Calculated properties

Formula & Space group & System & Functional & Remark & Result \\
\hline
VZn₃Pt₅ & Imm2 & - & r²SCAN & doubtful: the cells may be in different spin or electronic states, so their differences needn't come from the stated change & mean atomic volume 14.5 Å³/atom \\
CoPt & P4/nmm & (001) face, t_film = 21.7 Å & LDA & doubtful: it includes the strain energy of another functional's geometry & E_surf 2.41 J/m² \\
Co₈Ge₅Si₃ & R3 & neutral cobalt antisite on the germanium site (site 3 of 3), 32-site supercell, all Δμ = 0 relative to the elemental phases & PET-OMat-S (machine-learned potential) & - & E_f 1.00 eV \\
Ta2NbC3 & P-3m1 & (10-10) surface, 8.2 Å film & GGA-PBEsol & - & workfunction 4.28 eV \\